trigonal Co$_{4}$Fe(0001) surface (P-3m1), 20.2 Å film / HSE06 / net magnetization: 2.10 μB/atom
tetragonal YLa$_{2}$Mg(110) surface (P4mm), 7.8 Å film / HISS / computed E$_{gap}$: 0.00 eV